First-principles data

At the r2SCAN+rVV10 level, the band of the bend of OH bonded to Si (mixed with the bend of CH bonded to two C and Hf; Si-O stretch of O bonded to Hf and Si; the higher in wavenumber of 2 such; one mode per cell) at the reacting site after the step O-H* + Hf(MeCp)2Me(OMe) → O-Hf(MeCp)2(OMe)* + CH4 on (101) surface of α-cristobalite SiO2 with 4.9 Q³ silanols/nm² (1.6 nm² cell) (remark: such values missed their lab check in r2SCAN+rVV10; the product may have lower forms) shows a wave number (harmonic) of 1055 1/cm.